In-Ga-Zn oxide (amorphous, 1:4:1 metal atomic ratio), Ga atom (with a share of the trapped electrons; neighbours O at 1.87, 1.94 and 1.95 Å; nearest metal Ga at 2.46 Å; 1.35 Å from the defect) at an O vacancy (charge 0; the missing O was bonded to 3 Ga; nearest metals Ga at 1.4 Å, Ga at 1.7 Å, Ga at 2.0 Å, Ga at 3.3 Å and Ga at 3.7 Å); LAK ΔSCF on r2SCAN geometries (remark: not checked against measurements; a learned potential made the glass; includes a lasting rearrangement of the glass); E_B(Ga 2p) − ⟨E_B(Ga 2p, defect-free film)⟩ -0.11 eV